DFT results

harmonic transition-state theory on RPBE//rev-vdW-DF2 predicts that the reaction Ni(CH2CHCH2)2* → Ni(CH2CHCH2)* + CH2CHCH2* on Al/Ni-terminated NiAl(110) precovered with 6.4 CH3 per nm² (in-plane cell area 0.94 nm²) (remark: the barrier may be far too high, as the path may not begin at the reactant's lowest pose; the layer rearranges into a higher form than its reference, and a lower one may exist; may be too fast, as any rise to the separated fragments isn't counted) has a log10 of the reaction probability per collision from the gas (300 °C, if the layer doesn't block it) of -28.8.

r2SCAN predicts that vacancy-assisted Fe migration in W2C (No. 162) (W-site substitutional–vacancy pair, vacancy also on the W site) (remark: not checked against measurements; activation energies built on it missed their lab check) has a migration barrier (along [001]) of 2.65 eV, a upper bound on the migration barrier (in all three dimensions) of 2.77 eV and a top of the highest hop in which the guest moves (above the lowest guest-vacancy pair) of 1.47 eV.

r²SCAN+rVV10 on r²SCAN geometries predicts that cleavage on the (100) plane of HfO2 (No. 29) (polar orthorhombic structure, axes b < c < a, cut between atomic planes 0.17 Å apart, with O outermost on both sides, reconstructed in a cell of 7.13 × 7.13 Å) (remark: not checked against measurements; may depend on the slab's thickness; not fully relaxed) has a relaxed work of separation (both faces together, for the lowest structure found in r2SCAN) of 3.95 J/m².

r²SCAN + transition-state theory with a kT/h prefactor predicts that a Si3≡C• dangling bond near the Al2O3/4H-SiC(0001) interface (0.9 Å into the 4H-SiC from interface 2, the C face, (000-1), of 4H-SiC against Al2O3, total charge 0, reaction: C-H → bare C + H in a nearby bond) (remark: one path at one site in one model; may include a change elsewhere in the stack; the same calculation in HSE06 missed its lab check) has a log10 of the zero-point-corrected forward rate per second (at 125 °C) of -24.0, a log10 of the zero-point-corrected forward rate per second (at 400 °C) of -8.7, a log10 of the zero-point-corrected reverse rate per second (at 125 °C) of 5.9 and a log10 of the zero-point-corrected reverse rate per second (at 400 °C) of 9.0.

r²SCAN with semicore states predicts that an O atom (bonded to 1 Ga and 2 Zn at 1.86 to 2.04 Å) in amorphous Ga-Zn oxide (Ga:Zn = 1:1) (defect-free, quenched sample 6) (remark: such values missed their lab check; a learned potential made the glass; the sign means little, as η is near 1) has a quadrupole coupling C_Q of ¹⁷O of -3.59 MHz.

HSE06 on r²SCAN+rVV10 geometries predicts that Mg-Hf co-doped h-BN-like AlN (16.7% Mg, 16.7% Hf of cation sites), constrained to be planar (on a wurtzite-phase (0001) template at +3% epitaxial strain, single quasirandom Al32Mg8Hf8N48 supercell) (remark: not checked against measurements) has a highest filled level relative to the wurtzite film's (aligned at the anions) of 0.57 eV and a lowest empty level relative to the wurtzite film's (aligned at the anions) of -0.55 eV.

r²SCAN-D4//ωB97X-D3(BJ) gives the protonolysis reaction Ga(C2H5)2(NH2)(g) + NH3(g) → Ga(C2H5)(NH2)2(g) + C2H6(g) (remark: the same calculation in ωB97M-V missed its lab check on activation energies) an activation enthalpy at 298 K (from separated reactants, singlet path) of 72.5 kJ/mol.

PBEsol ΔSCF on r²SCAN+rVV10 geometries gives a surface Al atom (bonded to 3 N, and to N of the adsorbate; level with the adsorbate-free surface's top heavy atom) beside intact adsorbed Hf(NMe2)4 on clean AlN(10-10) surface (adsorbed at a surface density of 0.59 × 10¹⁴ per cm²) (remark: its lab check passed, but had no case like this; partly dissociated, with a bond stretched by over 18%; its calibration, in a metal, may not carry over) a core-level Al 2p3/2 binding energy (from the vacuum level of the adsorbate-free surface, calibrated to one measured line) of 78.01 eV.